First-principles data

1. CaSeO4 (space group I41/a): r²SCAN+rVV10 net magnetic moment μ 0.0 μB/atom
2. AcSb (space group Fm-3m): PBE mean atomic volume 39 Å^3/atom